(01-18)-oriented rhombohedral CdGaSbTe surface (space group R3m); r²SCAN+rVV10; surface energy 0.5 J/m2
(111)-oriented tetragonal Ti6CN2 surface (space group P4_2/mnm); DFT (r2SCAN); surface energy 2.8 J/m2
(111)-oriented monoclinic Ag2GeSeS2 surface (space group Cc); DFT (r2SCAN); surface energy 0.3 J/m2
Ga4SnSb2S (space group I-42m), (112) surface; r²SCAN+rVV10 (remark: may be polar); surface energy 0.8 J/m2
TaMo4 (space group I4/m), (101) surface; DFT (r2SCAN); surface energy 3.4 J/m2
(20-23)-oriented hexagonal HfCrB4 surface (space group P6/mmm); DFT (r2SCAN); surface energy 2.9 J/m2
(100)-oriented tetragonal ScIn surface (space group P4/mmm); DFT (r2SCAN); surface energy 1.3 J/m2
(310)-oriented tetragonal Ti5Te4 surface (space group I4/m); DFT-PBEsol; surface energy 0.7 J/m2
V2AlN (space group P63/mmc), (10-10) surface; DFT (r2SCAN); surface energy 1.9 J/m2
(20-25)-oriented rhombohedral La2ZnFeO6 surface (space group R-3); DFT (r2SCAN); surface energy 1.0 J/m2
(11-20)-oriented trigonal BaMg2Cl6 surface (space group P-31m); DFT (r2SCAN); surface energy 0.3 J/m2
(101)-oriented monoclinic ordered GeTe0.5S0.5 surface (space group P2_1/m); r²SCAN+rVV10; surface energy 0.3 J/m2